Calculated properties

a-HfO2 with an OH site density of 6.7 sites/nm², reaction [C6H5FN]* + HfCl4 → Cl* + [C6H5FN]HfCl3 at a full inhibitor layer of FC6H4NH2 (bound by FC6H4NH2 + OH* → C6H5NF* + H2O; 3.3 per nm²), less one molecule per cell,, cell footprint 1.19 nm²; r²SCAN+rVV10 (remark: not checked against measurements; one patch of a glass that a learned potential made); ΔE_r for non-interacting reactants going to non-interacting products: -0.03 eV
clean TiN(100), dimethylbis(methylcyclopentadienyl)hafnium adsorbed, cell footprint 1.78 nm²; r²SCAN+rVV10; nearest-neighbour distance from the molecule's H to surface Ti: 2.36 angstrom; net Bader charge of the adsorbed molecule: -0.07 e
wurtzite CoO(0001) with 5.7 bridging OH per nm² (a model of native cobalt oxide), MoO2Cl2 adsorbed on a full inhibitor layer of butylphosphonic acid (bound by BuPO3H2 → PC4H10O3* + H*; 2.8 per nm²), less one molecule per cell,, cell footprint 1.40 nm²; HSE06-D3(BJ)//r²SCAN+rVV10 (remark: not checked against measurements; includes a rearrangement of the surface); energy of molecular adsorption, with negative values meaning bound: -2.14 eV
amorphous MoO3 with 4.1 OH per nm² (a model of molybdenum's native oxide), carrying the product of O-H* + Ru(C6H6)(chd) → O-Ru(C6H6)(chd·H)*, reaction Ru(C6H6)(chd·H)* + H2 → Ru(chd·H)(H2)* + C6H6, cell footprint 1.46 nm²; optB88-vdW//r²SCAN+rVV10 (remark: not checked against measurements; one patch of a glass that a learned potential made; the precursor's own reaction is doubtful); ΔE_r for non-interacting reactants going to non-interacting products: 0.87 eV
model ruthenium native oxide, disordered RuO2 on Ru(0001), OH density 3.8 per nm², reaction MoO2Br2 → MoO2Br* + Br*, lateral cell area 1.57 nm², under 10 Pa of gas; transition-state theory on rev-vdW-DF2//r²SCAN+rVV10 (remark: this method missed its lab check on sticking probabilities; includes a change of the surface's moments; its electronic state is in doubt; one patch of a glass that a learned potential made; the adsorbed molecule has a nearly broken bond; the saddle may be that of another motion; with estimated vibrations); log k (base 10, k in s⁻¹) for the surface reaction from the adsorbed state at 250 °C: 4.3
clean Ru(0001) surface, H2 adsorbed on a full inhibitor layer of isopropanol (bound by iPrOH → C3H7O* + ½ H2; 3.8 per nm²), cell footprint 1.57 nm²; r²SCAN+rVV10 (remark: this method missed its lab check on layers' densities and losses; the adsorbed molecule has a nearly broken bond); energy of molecular adsorption, with negative values meaning bound: -0.45 eV
clean W(110) surface, reaction AlMe2(OiPr) → AlC4H10O* + CH3* (AlMe2(OiPr) = isopropoxodimethylaluminium) at a full inhibitor layer of aniline (bound by aniline → C6H6N* + ½ H2; 2.7 per nm²), less one molecule per cell,, cell footprint 1.48 nm²; rev-vdW-DF2//r²SCAN+rVV10 (remark: not checked against measurements); transition-state energy relative to the separated reactants: -1.72 eV; surface reaction barrier starting from the adsorbed state: 0.06 eV; TS energy on the inhibited surface relative to that on the uninhibited surface, each at its best site: 0.83 eV; reaction energy to the adsorbed products, relative to the separated reactants: -2.06 eV
O-MoH(C5H5)2*-modified a-SiO2 (4.1 OH per square nanometre), the chemisorbed product of O-H* + MoCp2H2 → O-MoH(C5H5)2* + H2, reaction MoH(C5H5)2* + H2 → MoH2(C5H5)2* + H* (with that H on an atom that held the fragment, and then MoC10H12 leaves to the gas), cell footprint 1.45 nm²; HSE06-D3(BJ)//r²SCAN+rVV10 (remark: not checked against measurements; an approximate top, which may be no true saddle; one patch of a glass that a learned potential made; the precursor's own reaction is doubtful; the slab has a lower form); surface reaction barrier starting from the adsorbed state: 1.23 eV; transition-state energy relative to the separated reactants: 1.07 eV
Si(100)-(2×1), with one H on each dimer atom, carrying the product of Mo(PhEt)2 → Mo(PhEt)* + PhEt (with further changes of bonds), reaction MoH2(PhEt)* + H2 → MoH2(H2)* + PhEt, cell footprint 1.18 nm²; rev-vdW-DF2//r²SCAN+rVV10 (remark: not checked against measurements; a lower path may exist; the precursor's own reaction is doubtful; the products lie above the transition state); surface reaction barrier starting from the adsorbed state: 1.80 eV; transition-state energy relative to the separated reactants: 1.73 eV
β-Si3N4(0001) with 6.0 OH and 6.0 NH per nm², carrying the product of O-H* + Mo(PhEt)2 → O-Mo(PhEt)(PhEt·H)*, reaction Mo(PhEt)(PhEt·H)* + H2 → MoH(PhEt)(PhEt·H)* + H* (with that H on an atom that held the fragment), cell footprint 1.50 nm²; optB88-vdW//r²SCAN+rVV10 (remark: not checked against measurements; a product has no bond to the surface, and might desorb; other bonds change too; the reference surface relaxed to a lower form; the slab has a lower form; the surface rearranged as it relaxed); reaction energy to the adsorbed products, relative to the separated reactants: -0.47 eV
hydroxylated rutile SnO2(110), with 4.7 terminal OH and 4.7 bridging OH per nm², reaction C3H9OSi* + H* → C3H10OSi at a full inhibitor layer of (dimethylamino)trimethylsilane (bound by SiMe3(NMe2) + H* → SiC3H9* + C2H7N; 2.3 per nm²), cell footprint 1.29 nm²; transition-state theory on optB88-vdW//r²SCAN+rVV10 (remark: r2SCAN+rVV10 missed its lab check on layers' densities and losses; no saddle was found; sensitive to the slab's thickness); log10 of the site-normalised net rate (s⁻¹) at 150 °C, parallel reactions not considered: -9.4; log10 of the site-normalised net rate (s⁻¹) at 250 °C, parallel reactions not considered: -4.0; log10 of the site-normalised net rate (s⁻¹) at 350 °C, parallel reactions not considered: -0.4; log10 of the site-normalised net rate (s⁻¹) at 450 °C, parallel reactions not considered: 2.2
bare Cu(111), reaction Ru(EtCp)2 → Ru(EtCp)* + EtCp* (Ru(EtCp)2 = bis(ethylcyclopentadienyl)ruthenium) at a full inhibitor layer of 1,3-diisopropylimidazol-2-ylidene (bound by IiPr → IiPr*; 1.3 per nm²), less one molecule per cell,, 1.48 nm² cell, gas at 10 Pa; transition-state theory on rev-vdW-DF2//r²SCAN+rVV10 (remark: not checked against measurements; with estimated vibrations); log10 of the site-normalised net rate (s⁻¹) at 150 °C, parallel reactions not considered: -14.3; log10 of the site-normalised net rate (s⁻¹) at 250 °C, parallel reactions not considered: -11.8; log10 of the site-normalised net rate (s⁻¹) at 350 °C, parallel reactions not considered: -11.2